{"compound": "gaseous SI⁺", "system": "triplet, cation of: sulfur monoiodide", "method": "ωB97X-D3(BJ)", "S partial atomic charge (Hirshfeld) [e]": 0.38, "I partial atomic charge (Hirshfeld) [e]": 0.62, "net Hirshfeld spin population at the S site": 1.28, "net Hirshfeld spin population at the I site": 0.72}